Calculated properties

HSE06 run on a C dangling bond (backed by three C, a C on a Si site of the top layer) near the interface of SiO2 on the polar faces of 4H-SiC (model 4), 0.9 Å into the 4H-SiC from interface 1, the Si face, (0001), of 4H-SiC against SiO2, total charge 0, reaction: C-H → bare C + H in a nearby bond (remark: one path at one site in one model; the products have a lower arrangement; this method missed its lab check) finished: reverse energy barrier = 1.03 eV, ΔE = E_final − E_initial = 3.63 eV
rev-vdW-DF2//r2SCAN+rVV10 run on bare NiSi(010) surface, indexed in Pnma with b as the shortest axis, reaction [C4H9S]* + HfCl4 → Cl* + [C4H9S]HfCl3 at a full inhibitor layer of butanethiol (bound by BuSH → C4H9S* + H*; 4.4 per nm²), less one molecule per cell,, 1.13 nm² cell (remark: not checked against measurements; from a constrained structure, not a true saddle; the reference layer relaxed to a lower form; the slab has a lower form) finished: E_TS relative to the separated reactants = -0.61 eV, activation barrier relative to the adsorbed state = 0.54 eV
r2SCAN+rVV10//rev-vdW-DF2 run on atomic Ti adlayer on N/Ti-terminated TiN(100), 1.07 nm² cell (remark: not checked against measurements; lies above a mixture of thinner and denser layers in rev-vdW-DF2; may include the slab's own magnetism) finished: average formation energy per adsorbate at a coverage of 9.3 nm⁻², relative to bulk Ti = 0.27 eV
r2SCAN run on amorphous form of InGaZnO4, O atom (bonded to 1 In, 1 Ga and 1 Zn; 2.38 Å from the defect) at interstitial H (charge -1; as a hydroxyl; nearest metals Zn at 2.3 Å, Zn at 2.5 Å, Ga at 2.6 Å, Zn at 2.6 Å and Ga at 2.7 Å) (remark: such values missed their lab check; a learned potential made the glass; metals trap two of the electrons, and in HSE06 such forms are almost never as stable as charge +1) finished: ¹⁷O quadrupole coupling C_Q (eQV_zz/h) = 4.14 MHz, electric field gradient asymmetry parameter = 0.49
PBE0-D3(BJ)//ωB97X-D3(BJ) run on gas-phase dissociative ionization e⁻ + InMe3(OH2) → InMe2(OH2)⁺ + CH3 + 2 e⁻ (remark: not checked against measurements) finished: thermochemical reaction threshold ΔE(0 K) = 7.83 eV
HSE06 run on tetragonal HfSiO4 in I4_1/amd, tetragonal, point defect P(Si), charge 0, spin 1/2, about C2 symmetry, nucleus: O with 1 P at 1.60 Å and 2 Hf at 2.22 to 2.30 Å, 1.6 Å from the atom with the most spin, mean of 2 alike (remark: this charge is never the stable one) finished: smallest-magnitude principal value of the ¹⁷O hyperfine tensor = -14.3 MHz, ¹⁷O principal hyperfine coupling constant (middle by magnitude) = -14.7 MHz, principal component of A(¹⁷O) with the largest absolute value = -27.0 MHz, core-polarisation term of the isotropic ¹⁷O HFCC = 2.56 MHz
r2SCAN run on quartz (SiO2) in P3_221, trigonal, O(i)-As(Si), charge -1 (remark: such values missed their lab check; the frozen core may make Si's shifts 10 to 20% too large) finished: initial-state ΔBE(Si 2p) vs. defect-free crystal (single atom at r = 2.1 Å from defect center) = -1.25 eV, initial-state ΔBE(Si 2p) vs. defect-free crystal (single atom at r = 2.8 Å from defect center) = -0.70 eV, initial-state Si 2p ΔBE referenced to the defect-free host (1 atom, distance to defect center 3.9 Å, algebraic minimum over 2 nonequivalent sites at that distance) = -1.29 eV, initial-state ΔE_B(Si 2p) w.r.t. perfect crystal (one atom at r = 3.9 Å from defect center, higher-valued of 2 site types at this r) = -0.78 eV
B3LYP-D4/C-PCM run on the aqueous oxidation of the Si-H bond of Si-H on the dimer of a nine-atom cage cut from Si(100) and capped with H (a cluster model of silicon) by HO2⁻, 3 further explicit waters, etchant at 1 mol/L, multistep oxidation (remark: this method missed its lab check) finished: G(top) − G(bottom) at 25 °C for the two points that set the ωB97M-V barrier = 80.3 kJ/mol
DD-PBE0 on HSE06 geometries run on ZnO, V(Zn)-Ga(Zn), charge 0, spin 1/2, about C1 symmetry, nucleus: Zn with 4 O at 1.93 to 2.00 Å, 2.0 Å from the atom with the most spin (remark: the isotropic part lacks core polarization) finished: ⁶⁷Zn isotropic hyperfine interaction A_iso = -18.7 MHz, axial component (A∥ − A_iso)/2 of the ⁶⁷Zn hyperfine tensor = -1.82 MHz
r2SCAN+rVV10//rev-vdW-DF2 run on CHC* → C2* + H* on the Al-terminated θ-CuAl2(001) surface (remark: the same calculation in rev-vdW-DF2 missed its lab check; the surface itself rearranges) finished: activation barrier relative to the adsorbed reactant = 0.84 eV
PBEsol + a Boltzmann size-effect model run on B2 PdLu, averaged over orientations, single crystal with fully diffuse surfaces (remark: not checked against measurements; its bulk resistivity comes from a calculation that missed its lab check; the phonons aren't converged) finished: line resistivity at 295 K (5 nm CD, aspect ratio 1) = 25.1 micro-ohm cm, line resistivity at 295 K (10 nm CD, aspect ratio 1) = 16.2 micro-ohm cm, line resistivity at 295 K (20 nm CD, aspect ratio 1) = 11.9 micro-ohm cm, line resistivity at 295 K (50 nm CD, aspect ratio 1) = 9.36 micro-ohm cm
RPBE-D3//r2SCAN+rVV10 run on Ti(NMe2)4 adsorbed on 4H-SiC(0001), with one OH on each top Si atom, coverage 1.02 per nm², intact (remark: not checked against measurements; an idealized termination) finished: adsorption energy (negative if bound) = -0.70 eV
rev-vdW-DF2//r2SCAN+rVV10 run on atomic Br adsorbed on hydroxylated anatase TiO2(001), with 4.7 terminal OH per nm², coverage 0.78 per nm² (remark: not checked against measurements; the real surface's reconstruction is left out) finished: adsorption energy (negative if bound) = -0.58 eV, adsorption energy relative to ½ Br2 = 0.66 eV
PBE0-D3(BJ)/SMD//B3LYP-D4 run on acid hydrolysis of the Si–C bond in the low-k organosilicate cluster model Si(OSiH3)3-CH3 by aqueous H3O⁺, 3 further explicit waters, etchant at 1 mol/L, direct path with no adduct (remark: this method missed its lab check; probably too high, as the hydronium must stay beside the bond) finished: largest free energy barrier at 25 °C measured from the reactants or any preceding minimum = 200.9 kJ/mol, log10(k_Eyring/s⁻¹) per bond at 25 °C with 1 mol/L etchant = -22.4
CCSD(T)//ωB97X-D3(BJ) run on gas-phase dissociative electron attachment e⁻ + GeH2MeCl → GeH2Cl⁻ + CH3 (remark: not checked against measurements) finished: thermochemical reaction threshold ΔE(0 K) = 1.10 eV
ωB97M-V//ωB97X-D3(BJ) run on gaseous Mo(C4H6)(CO)2, name: (butadiene)dicarbonylmolybdenum finished: C-centred 2p character of the orbital holding the additional electron in the structurally relaxed anion = 42 %, Mo-centred 4d character of the orbital holding the additional electron in the structurally relaxed anion = 30 %, O-centred 2p character of the orbital holding the additional electron in the structurally relaxed anion = 13 %, Mo-centred 5s character of the orbital holding the additional electron in the structurally relaxed anion = 8 %, fraction of the relaxed anion's excess-electron orbital outside the occupied free-atom shells = 5 %, rms radius of the added electron's orbital at the anion equilibrium geometry = 2.1 angstrom